DFT results

With DFT-HSE06, we obtain for MgPt5As in P4/mmm a density of electronic states g(E) within roughly 0.4 eV on either side of the Fermi level of 0.328 states/eV per atom.